DFT results

## Mg2Y2Rh4SnSi3 [C2/m]
r2SCAN results
near-Fermi-level density of states (DOS, window half-width ≈ 0.4 eV): 0.431 states/eV per atom
total energy with respect to the Cm-ordered phase: 9.414 meV/atom

## TaNb2WC4 [R3m], R3m order with 10% unlike pairs
PBEsol results
ΔE_f: -0.44 eV atom⁻¹

## Zr5Ru4Co [P4/mmm], at 12 GPa
PBEsol results
cell volume per atom: 15.7 Å³ per atom

## NbVRh6 [P-6m2]
MACE-MPA-0 (machine-learned potential) results
remark: without LO-TO splitting
maximum zone-center phonon frequency (no LO-TO splitting): 221 cm⁻¹